DFT results

chalcopyrite CuAlSe2 (I-42d), Ru substituting for Al, 1 in 10 | HSEsol | total spin magnetic moment of the cell: 1 μ_B | max. atomic spin moment ms: 0.696 μ_B
rhombohedral Zn3Si3WO12 (R3, No. 146), Li(Zn) center, on 1 of 6 sublattice sites | OFR2 | total spin magnetic moment of the cell: 1 μ_B | max. atomic spin moment ms: 0.590 μ_B